DFT results

a (100)-oriented Y3GeC surface (space group Cmcm) (7.4 Å film) was studied in r²SCAN, where its electronic density of states near the Fermi level (within about 0.4 eV) equals 0.497 states/eV per atom.
Within N12, a nickel-for-copper substitution (Ni_Cu) in CuRh4Fe3 (space group P4/mmm) (1 in 4) is found to have an electronic density of states near the Fermi level (within about 0.4 eV) of 1.148 states/eV per atom, a spin polarization near EF of -9.02 %, a net spin magnetisation per cell of 50.84 Bohr magnetons and a highest spin moment of any atom of 2.973 Bohr magnetons.
Within PBEsol, a neutral scandium vacancy defect (Vac_Sc) (13-fold site) in PtSc3C (space group Imma) (30-atom cell, from the pure elements) (remark: doubtful: a label or description may not fit the structure that was computed) is found to have an E_form of 3.56 eV.
Within PBEsol+DMFT, a neutral ruthenium vacancy defect (Vac_Ru) in Co3Ir3Ru (space group P6_3/m) (28-atom cell) is found to have a long-time d-shell moment in the paramagnet (maximum over sites) of 0.486 Bohr magnetons and a largest instantaneous d-shell magnetic moment of 1.580 Bohr magnetons.
The (100) surface of ZrTa2WC4 (space group I-4m2) (11.2 Å film) was studied in r2SCAN+SOC (remark: doubtful: it includes the strain energy of another functional's geometry), where its surface energy equals 1.43 J m-2.
A lithium-for-nickel substitution (Li_Ni) (next to 12 Ni) in FeNi3 (space group P4/mmm) (1 in 24) was studied in r²SCAN, where its a-axis lattice constant equals 2.486 Å, its c equals 7.021 Å, its mean dopant-site bond length (CN = 12) equals 2.491 Å and its ΔV_atom/V_atom equals 0.079 %.
Within rMS-RPBEl, a neutral calcium vacancy defect (Vac_Ca) in GaRh3CaGe (space group P-6m2) (36-atom cell, from the pure elements) (remark: doubtful: it includes the strain energy of another functional's geometry) is found to have an E_form of 4.07 eV.
Cd2TaNbO7 (space group Cm) was studied in SevenNet-l3i5 (machine-learned potential), where its transverse acoustic velocity vT in polycrystalline form equals 2.122 km/s and its Debye temperature ΘD from the average sound velocity equals 282.3 K.
Within r2SCAN+D3(BJ), ordered Hf0.75Zr0.25S1.25Te0.75 (space group Pm) is found to have an a-axis lattice constant of 6.489 Å, a lattice parameter b of 3.749 Å and a c of 12.68 Å.
Within HSE06, a (11-20)-oriented SrLiP surface (space group P6_3/mmc) (6.5 Å film) is found to have an average distance from each atom to its closest neighbor of 2.587 Å, an extent of the slab's atomic coordinates along the surface normal of 4.857 Å and a shortest interatomic distance of 2.304 Å.
Within HSE06, the (001) surface of Cs2PuO2Cl4 (space group C2/m) (17.7 Å film) is found to have a conduction band minimum below the vacuum level of 4.72 eV.
Within r²SCAN, a (101)-oriented PdGd2BaO5 surface (space group P4/mbm) (6.5 Å film) is found to have a magnetic moment per atom of 1.56 μB per atom.